Task: estimate the r²SCAN result for Y3MgH4 (space group P4/mmm).
Answer: volume 15.7 Å³/atom

Q: What does HSE06 give for Ac2 Pd1 Te4 (space group P4/mmm, #123)?
A: The calculated least direct gap is 0.51 eV.

Q: What does DD-r2SCANH with spin-orbit coupling give for Ba2LaBiO6 (space group R-3)?
A: The excess of the least direct gap over the band gap by DD-r2SCANH is 0.33 eV.

Task: estimate the r2SCAN+rVV10 result for LaTaO4 (space group Cmc21).
Answer: shear modulus 73.2 GPa and Young's modulus 188 GPa

Q: What does r2SCAN+rVV10 give for RbAu3S2 (space group P63/mmc)?
A: The formation energy is -0.37 eV/atom.

Q: What does r²SCAN give for Fe2 K1 Li1 O4 (space group Pc, #7)?
A: The magnetic moment is 0.00 μB/atom.

Q: What does r2SCAN+U give for Na1 O8 V2 W1 (space group P2, #3) (remark: the magnetic order is undecided)?
A: The largest atomic moment is 0.76 μB, the magnetisation is 0.08 T and the lead of parallel spins over the best other order is 0.2 meV per magnetic atom.

Task: estimate the r²SCAN result for Ag1 Si1 Sr1 (space group P-6m2, #187).
Answer: density 4.93 g/cm³, energy above competing phases 97 meV/atom, cohesive energy 3.46 eV/atom and states at Fermi level 0.58 per eV per atom

Q: What does r2SCANh give for Ba1 Cl6 K1 Y1 (space group P-6, #174)?
A: The formation energy is -2.66 eV/atom.

Q: What does r2SCANh give for Al2 Be1 S4 (space group Pnma, #62)?
A: The formation energy is -1.28 eV/atom.

Task: estimate the an optimally tuned hybrid with spin-orbit coupling result for La2 Li1 Nb1 O6 (space group R-3, #148).
Answer: calculated band gap 5.61 eV

Task: estimate the r²SCAN result for Bi1 Lu1 O4 (space group P-1, #2).
Answer: density 9.45 g/cm³ and cohesive energy 5.17 eV/atom

Experimentally, O3 Pb1 Se1 (P21/m) has a formation enthalpy of -537.6 kJ/mol (monoclinic, 298 K).
Q: What does r2SCAN+rVV10 give for O3 Pb1 Se1 (space group P21/m, #11)?
A: The formation energy is -1.16 eV/atom.

Task: estimate the PBEsol result for Be2 N2 Zn1 (space group P-3m1, #164).
Answer: formation energy -0.66 eV/atom

Task: estimate the r2SCAN+rVV10 result for Ag1 Cl6 Cs2 K1 (space group Fm-3m, #225).
Answer: density 3.33 g/cm³, energy above competing phases 70 meV/atom and cohesive energy 2.95 eV/atom

Task: estimate the PBE result for B2 Fe1 Hf1 O6 (space group R-3, #148).
Answer: density 5.68 g/cm³, energy above competing phases 62 meV/atom and cohesive energy 6.64 eV/atom